Computed values

crystal & space group & case & method & calculated energy band gap [eV] \\
\hline
tetragonal Ba$_{2}$SnTiO$_{6}$ & P4/mmm & cell parameters taken from Pb$_{2}$SnTiO$_{6}$ & PBE0 & 4.1 \\